Within DFT (PBEsol), the MnCoN2 (11-20) surface (space group R3m) (8.9 Å film) (remark: doubtful) is found to have a WF of 5.25 eV.

the InScN2 (001) surface (space group I4_1/amd) (9.1 Å film) was studied in optB88-vdW (remark: doubtful: it includes the strain energy of another functional's geometry), where its surface energy γ equals 1.15 J/m2.

ZrSnS4 (space group P3m1) was studied in DFT (LDA), where its computed largest energy gap near the Fermi level equals 0.906 eV and its computed gap between the highest occupied and lowest unoccupied levels equals 0.906 eV.

Within DFT (r2SCAN), the MnP-type CrAs (010) surface (5.4 Å film) (remark: doubtful: it includes the strain energy of another functional's geometry) is found to have a surface energy γ of 1.29 J/m2.

the GaInNAs (11-20) surface (space group P3m1) (3.6 Å film) was studied in DFT (PBEsol), where its average nearest-neighbor distance ⟨d_NN⟩ equals 2.068 angstrom, its slab thickness between the outermost nuclei equals 3.029 angstrom and its min. internuclear distance equals 1.853 angstrom.

Within DFT (PBE), Mg2PBr (space group P-6m2) is found to have a mean atomic volume of 25.0 Å³/atom.

Experimentally, In2ZnS4 (phase not stated) has a band gap of 2.99 eV (single crystal, 91 K). Within DFT (PBEsol), In2ZnS4 (space group I-4) is found to have a computed largest energy gap near the Fermi level of 1.508 eV and a computed gap between the highest occupied and lowest unoccupied levels of 1.508 eV.

Within rev-vdW-DF2, a sheet of GeBiSbSe4 (space group R3m) (1 layer) is found to have a formation enthalpy of -0.24 eV per atom.

Within r²SCAN+rVV10, Nb5SbO6 (space group I4/mmm) (remark: doubtful: the cell and its end members may not have kept one structure) is found to have an enthalpy of mixing ΔH_mix from the Pm-3m end members NbO and SbO of 66.58 meV/atom.

A neutral C vacancy (site 4 of 5) in SnSi4C5 (space group R3m) (40-atom cell, from the pure elements) was studied in DFT (PBEsol), where its E_form equals -0.06 eV.

A nanosheet of delta-GaSe (space group P6_3mc) (2 layers) was studied in PBE+D4, where its cleavage energy E_cl equals 0.34 J/m2.

the FeB-type HfSi (100) surface (space group Pnma) (13.8 Å film) was studied in DFT (PBE), where its D(E) averaged from about 0.2 eV below to about 0.2 eV above E_F equals 0.483 states/eV per atom.

A Co atom occupying an Ir lattice site in Pt3IrSi4 (space group Pm) (1 in 4) was studied in DFT (PBE), where its lattice parameter along the a axis equals 5.523 angstrom, its lattice parameter b equals 3.599 angstrom, its length of lattice vector c equals 6.007 angstrom, its mean distance between the dopant and its 10 nearest neighbours equals 2.586 angstrom and its ΔV_atom/V_atom equals -1.086 %.

Within DFT (PBE), the (100) surface of La2Sb (space group I4/mmm) (4.7 Å film) is found to have a WF of 2.73 eV.

Within DFT (r2SCAN), the (110) surface of half-Heusler TiCoSb (space group F-43m) (8.3 Å film) is found to have a computed E_gap of 0.34 eV.

A neutral Cu vacancy (site 2 of 2) in Cu2GaAlSe4 (space group I-4) (40-atom cell, from the pure elements) was studied in r²SCAN+D3(BJ)-ATM (remark: doubtful: it includes the strain energy of another functional's geometry), where its E_form equals 0.42 eV.